{"compound": "Ni₄Pt₂Mn₂Fe", "space_group": "Immm, #71", "method": "MACE-MPA-0 (machine-learned potential)", "remark": "not the ground state", "heat of formation [eV per atom]": -0.14}
{"compound": "Al₄InNAs₄", "space_group": "R3m, #160", "method": "MS2", "heat of formation [eV per atom]": -0.40}
{"compound": "AgAlSeTe", "space_group": "I212121", "method": "r²SCAN", "heat of formation [eV per atom]": -0.58}
{"compound": "K₂TeS₂", "space_group": "Cmc2₁, #36", "method": "PET-OMat-S (machine-learned potential)", "heat of formation [eV per atom]": -0.82}
{"compound": "SnCoSm₃", "space_group": "Pm3̄m, #221", "method": "r²SCAN", "remark": "doubtful", "heat of formation [eV per atom]": -0.27}
{"compound": "Y₅Ge", "space_group": "C2/m, #12", "method": "HSE06", "heat of formation [eV per atom]": -0.18}
{"compound": "RbNaSb2S4", "space_group": "C2", "method": "PBEsol", "heat of formation [eV per atom]": -0.68}
{"compound": "Ga3AlN4", "space_group": "Pmm2", "method": "r²SCAN", "heat of formation [eV per atom]": -0.89}
{"compound": "Ni₂RhCa₂", "space_group": "Immm, #71", "method": "r²SCAN", "heat of formation [eV per atom]": -0.24}
{"compound": "InAlSe2", "space_group": "Cc", "method": "PET-OMAD-S (machine-learned potential)", "heat of formation [eV per atom]": -0.59}
{"compound": "ordered Hf₀.₇₅Zr₀.₂₅N", "space_group": "P4/mmm, #123", "method": "PBEsol", "heat of formation [eV per atom]": -1.89}
{"compound": "Hg8S6TeSe", "space_group": "Pm", "method": "optB88-vdW", "heat of formation [eV per atom]": -0.42}
{"compound": "SnAgBaSb", "space_group": "Cmcm, #63", "method": "LDA", "remark": "doubtful: it includes the strain energy of another functional's geometry", "heat of formation [eV per atom]": -0.57}
{"compound": "Ta2InC", "space_group": "R3m", "method": "PBEsol", "heat of formation [eV per atom]": -0.46}
{"compound": "AgSbTe", "space_group": "C2/m, #12", "method": "r²SCAN", "heat of formation [eV per atom]": -0.04}
{"compound": "In₂NaRbBr₄", "space_group": "P2/m, #10", "method": "MACE-MPA-0 (machine-learned potential)", "heat of formation [eV per atom]": -1.27}